With DFT-r2SCAN, we obtain for ordered Sn$_{0.5}$Ge$_{0.5}$Si$_2$C$_2$ [#8] ((010) biaxial strain, ε$_∥$ = -3.6%, ε$_⊥$ = 0) a density of states within about 0.2 eV of the Fermi level of 0.063 states/eV per atom and a mean in-plane stress, positive in tension of -18.05 GPa.